{"compound": "HfPtGa6", "space_group": "R-3m", "system": "neutral native Hf interstitial, pure-element reservoirs, 32-atom supercell", "method": "r2SCAN+SOC", "remark": "doubtful: it includes the strain energy of another functional's geometry", "ΔEf [eV]": -0.17}